Computed values

HSE06 hybrid DFT gives SrCaYAgSe4 in P2/m an E_form of -1.80 eV atom⁻¹.
r2SCAN+D3(BJ) gives a nanosheet of monoclinic Ga4S3Te3 in Cm, no. 8 (1L) an E_form of -0.42 eV atom⁻¹.
DFT (PBEsol) gives Mg2AgGaSe3S in Cm an E_form of -0.85 eV atom⁻¹.
MACE-MPA-0 (machine-learned potential) gives monoclinic Ag4PtRh4Pd3 in Cm, no. 8 an E_form of 0.10 eV atom⁻¹.
HSE06 hybrid DFT predicts that orthorhombic PdPt2Ta in Pmmn, no. 59 (remark: doubtful: it includes the strain energy of another functional's geometry) has an E_form of -0.84 eV atom⁻¹.
HSE06 hybrid DFT gives orthorhombic Au2ScSi in Cmcm, no. 63 (remark: doubtful: it includes the strain energy of another functional's geometry) an E_form of -0.61 eV atom⁻¹.
vdW-DF3-opt2 predicts that orthorhombic Bi3Sc8SbS4 in Fmm2, no. 42 has an E_form of -1.37 eV atom⁻¹.
vdW-DF predicts that orthorhombic AgAu3Sr2 in Fmmm, no. 69 (remark: doubtful: it includes the strain energy of another functional's geometry) has an E_form of -0.73 eV atom⁻¹.
mBEEF predicts that SrCaSeS3 in Aem2 has an E_form of -1.50 eV atom⁻¹.
r2SCAN meta-GGA predicts that rhombohedral AlGaIrCa in R3m, no. 160 has an E_form of -0.68 eV atom⁻¹.
DFT-LDA predicts that monoclinic Ru2O5 in C2/m, no. 12 (remark: doubtful: it includes the strain energy of another functional's geometry) has an E_form of -1.16 eV atom⁻¹.
DFT-LDA gives tetragonal ZnZr5 in P4/mmm, no. 123 an E_form of -0.09 eV atom⁻¹.